Computed values

## orthorhombic Ag$_{2}$BrCl (Cmmm, #65), at the lattice parameters of Na$_{2}$BrCl
BEEF-vdW results
computed smallest direct gap: 1.546 eV

## orthorhombic Al$_{2}$BAs$_{3}$ (Imm2, #44), (100) biaxial strain, ε$_{∥}$ = +1%, ε$_{⊥}$ = 0
PBEsol+D3 results
computed smallest direct gap: 0.866 eV

## tetragonal BNbO$_{4}$ (I-4, #82), at the lattice parameters of BVO$_{4}$
HSEsol results
computed smallest direct gap: 6.197 eV

## CuAg3Si2Se6 (P1), at 0.5 GPa
DFT-r2SCAN results
computed smallest direct gap: 1.092 eV